First-principles data

Crystal	Symmetry	System	lab value	Theory	E_f [eV per atom]
BaPb(CO3)2	P-1	-	-	r²SCAN+rVV10	-2.0
orthorhombic MnO4U	Imma	-	-	r²SCAN+U	-2.9
tetragonal Ga9Ir2Np3	I4/mmm	-	-	r2SCAN meta-GGA	-0.5
cubic Cu3KO12V4	Im-3	-	-	r2SCAN meta-GGA	-2.0
orthorhombic Al2Ca3Ge2	Immm	-	-	r2SCAN meta-GGA	-0.6
RbLiCl2	I4/mcm	-	-	r²SCAN+rVV10	-2.2
monoclinic BS3Tl3	P21/m	-	-	r²SCAN+rVV10	-0.5
hexagonal BaF6Mg2	P63/mcm	-	-	r2SCAN meta-GGA	-3.9
Li3SCl	R3c	-	-	r2SCAN meta-GGA	-1.7
monoclinic MgNa2Se2	C2/m	-	-	HSE06 hybrid DFT	-1.3
tetragonal AgAs2La	P4/nmm	-	-	r2SCAN meta-GGA	-0.9
tetragonal BrEuO	P4/nmm	-	-	DFT (PBE)	-2.4
high-pressure clinoenstatite (MgO3Si)	C2/c	-	MgO3Si (enstatite, Pbca): formation enthalpy = -1545.6 kJ/mol (298 K, assessed for consistency with phase equilibria)	r2SCAN meta-GGA	-3.1
cubic GeNa2O6Te	Fm-3m	-	-	r2SCAN meta-GGA	-1.5
hexagonal RuSb3Ti5	P63/mcm	-	-	r2SCAN meta-GGA	-0.5
orthorhombic GeSiZr	Cmcm	-	-	DFT (PBEsol)	-0.7
AuI2Br	P21/c	-	-	r²SCAN+D4	-0.1
orthorhombic B2FeMo2	Pbam	-	-	r2SCAN meta-GGA	-0.4
tetragonal BiHf2Ir2	P4/mbm	-	-	DFT (PBE)	-0.6
hexagonal Al3Ti2Zr2	P6/mmm	spin-unpolarized	-	r2SCAN meta-GGA	-0.4
Tl2ThCl6	P312	-	-	r²SCAN+rVV10	-1.9
monoclinic Cs2I4Mg	P21/m	-	-	r²SCAN+rVV10	-1.6
orthorhombic GeLiN2	Pna21	-	-	r2SCAN meta-GGA	-0.1
tetragonal ordered MgTe0.5Se0.5	I-42d	-	-	HSE06+D3	-1.2